Simulation summary

ferroelectric Pca2_1 Hf₀.₅Zr₀.₅O₂(111) film sandwiched between Ru(0001) electrodes under short-circuit conditions, 6 cation planes thick, ordered alloy, hcp Ru strained to fit the film, abrupt single-domain model, polarization counted from cubic fluorite, with 1/2 O removed and 1/2 F added for each outermost cation at its top interface, polarized toward the top interface, at the interface that the polarization points away from; r²SCAN+rVV10 (remark: not checked against measurements); number of contacts from film O to electrode Ru, normalized by interface area: 11.0 per nm²; min. contact length (film O to electrode Ru): 1.98 Å; mean contact distance between the film's oxygen and the electrode's ruthenium atoms: 2.18 Å; number of contacts from film Zr to electrode Ru, normalized by interface area: 17.7 per nm²; min. contact length (film Zr to electrode Ru): 2.95 Å; mean contact distance between the film's zirconium and the electrode's ruthenium atoms: 3.43 Å